* InSiS3 (P-31m, No. 162): rev-vdW-DF2 mean atomic volume 21.9 A^3/atom
* Sr3Nb2O8 (R-3m, No. 166): r2SCAN mean atomic volume 15.7 A^3/atom
* MnCo8 (I4/mmm, No. 139): r2SCAN mean atomic volume 11.2 A^3/atom
* SrCdGe (Pnma): r2SCAN mean atomic volume 25.6 A^3/atom